DFT results

O vacancy near the interface of SiO₂ on Si₃N₄, 0.4 Å into the amorphous SiO2 from interface 1, at a site bonded to 2 Si
functional: HSE
remark: one site in one model; one charge is only metastable; this method missed its lab check; includes rebonding
Franck–Condon (vertical) transition level from charge +1 to 0, above Ev of a-Si₃N₄: 1.54 eV
relaxation energy after the vertical transition from charge +1 to 0: 1.99 eV
ΔQ = (Σ mi ΔR_i²)^½ between charge states +1 and 0: 2.9 amu^½ Å